Computed values

With PBE, we obtain for Hg3CdSeTe3 (space group #8) a mean atomic volume of 35 Å³/atom.